Simulation summary

HSE06 on r2SCAN geometries gives an O atom (bonded to 1 Ga and 2 Zn; to 1 Ga and 3 Zn without the defect; 2.91 Å from the defect) at an O vacancy holding one H (charge -1; as H on metal; the missing O was bonded to 2 Ga and 1 Zn; nearest metals Zn at 1.8 Å, Ga at 1.9 Å, Ga at 2.1 Å, Zn at 2.7 Å and Ga at 3.4 Å) in gallium zinc oxide (amorphous, 1 Ga per 2 Zn) (remark: such values missed their lab check; a learned potential made the glass; metals trap two of the electrons, and in HSE06 such forms are almost never as stable as charge +1; the sign means little, as η is near 1) a ¹⁷O quadrupole coupling constant (C_Q) of 3.45 MHz. r2SCAN gives an O atom (bonded to 4 Zn at 1.93 to 2.03 Å) in amorphous Ga-Zn oxide (Ga:Zn = 1:5) (defect-free, quenched sample 4) (remark: such values missed their lab check; a learned potential made the glass; the sign means little, as η is near 1) a ¹⁷O quadrupole coupling constant (C_Q) of 1.85 MHz and a η (EFG) of 0.92. r2SCAN predicts that an O atom (bonded to 2 In and 1 Zn; to 3 In and 1 Zn without the defect; 2.99 Å from the defect) at an O vacancy (charge +2; the missing O was bonded to 2 In and 1 Zn; nearest metals Zn at 1.9 Å, In at 1.9 Å, In at 2.3 Å, In at 3.1 Å and In at 3.2 Å) in amorphous In-Ga-Zn oxide (In:Ga:Zn = 4:1:1) (remark: such values missed their lab check; a learned potential made the glass) has a ¹⁷O quadrupole coupling constant (C_Q) of -4.43 MHz and a η (EFG) of 0.66. r2SCAN predicts that an O atom (bonded to 2 In and 1 Ga; 3.98 Å from the defect) at an O vacancy (charge +2; the missing O was bonded to 2 In and 1 Ga; nearest metals In at 2.0 Å, In at 2.1 Å, Ga at 2.4 Å, In at 2.9 Å and Ga at 3.4 Å) in indium gallium oxide (amorphous, 2 In per 1 Ga) (remark: such values missed their lab check; a learned potential made the glass; includes a lasting rearrangement of the glass) has a ¹⁷O quadrupole coupling constant (C_Q) of 6.08 MHz and a η (EFG) of 0.32. r2SCAN predicts that an O atom (bonded to 3 Ga at 1.87 to 2.07 Å) in gallium zinc oxide (amorphous, 5 Ga per 1 Zn) (melt-quench model no. 6, without defects) (remark: such values missed their lab check; a learned potential made the glass) has a ¹⁷O quadrupole coupling constant (C_Q) of 3.92 MHz and a η (EFG) of 0.88. LAK on r2SCAN geometries gives an O atom (bonded to 1 In and 2 Ga; 1.50 Å from the defect) at interstitial H (charge -1; as a hydroxyl; nearest metals Ga at 2.3 Å, Ga at 2.4 Å, In at 2.7 Å, In at 2.8 Å and In at 3.0 Å) in a-InGaZnO (In:Ga:Zn = 2:3:1) (remark: such values missed their lab check; a learned potential made the glass; metals trap two of the electrons, and in HSE06 such forms are almost never as stable as charge +1; includes a lasting rearrangement of the glass) a ¹⁷O quadrupole coupling constant (C_Q) of 3.95 MHz. LAK on r2SCAN geometries gives an O atom (bonded to 4 In; 2.66 Å from the defect) at interstitial H (charge +1; as a hydroxyl; nearest metals In at 2.5 Å, In at 2.6 Å, In at 2.7 Å, In at 2.8 Å and In at 2.9 Å) in In2O3 (amorphous) (remark: such values missed their lab check; a learned potential made the glass) a ¹⁷O quadrupole coupling constant (C_Q) of 2.12 MHz. LAK on r2SCAN geometries gives an O atom (bonded to 1 Ga and 2 Zn; 3.15 Å from the defect) at an O vacancy (charge 0; the missing O was bonded to 2 Ga and 1 Zn; nearest metals Zn at 1.4 Å, Ga at 1.7 Å, Ga at 3.0 Å, Ga at 3.1 Å and Ga at 3.4 Å) in gallium zinc oxide (amorphous, 1 Ga per 1 Zn) (remark: such values missed their lab check; a learned potential made the glass; the sign means little, as η is near 1) a ¹⁷O quadrupole coupling constant (C_Q) of -3.68 MHz.